## SiO2(101) (α-cristobalite, 4.9 single silanols/nm²), reaction Sn-O-H* + Ti(OMe)4 → Sn-O-Ti(OMe)3* + MeOH (next cycle's ligand exchange; following O-H* + SnCl4 → O-SnCl3* + HCl and then O-SnCl3* + H2O → O-SnCl2(OH)* + HCl and then O-SnCl2(OH)* + H2O → O-SnCl(OH)2* + HCl and then O-SnCl(OH)2* + H2O → O-Sn(OH)3* + HCl; the grafted Sn is bonded to one O and one OH of the surface), slab area 1.63 nm² per cell
RPBE//r²SCAN+rVV10 results
remark: not checked against measurements; the starting surface has a lower form
adsorption energy before reaction (negative if bound): -0.38 eV
reaction energy (from the separated reactants to the separated products, at the best site found): 0.14 eV

## SiH(NMe2)3 adsorbed on amorphous HfO2 with 6.7 F per nm², molecularly adsorbed at 0.84 per nm²
RPBE-D3//r²SCAN+rVV10 results
remark: not checked against measurements; one small patch, and a learned potential made the glass; the surface is metastable, as it has a lower form
adsorption energy (negative if bound): -1.63 eV